At the ωB97X-D3(BJ) level, gaseous MoCp2(OMe)2⁺ (doublet, cation of: bis(cyclopentadienyl)dimethoxomolybdenum) shows a max ∠(Cp–Mo–O) of 108 deg and a θ_O-Mo-O of 84 deg.